Crystal & Case & Functional & Mean C–C distance (defect C to 3 neighbours) [Å] \\
\hline
4H-silicon carbide & (C_Si + Cl_C) complex, 4H polytype, charge +1, Cs symmetry & RPBE at r²SCAN's lattice & 1.592 \\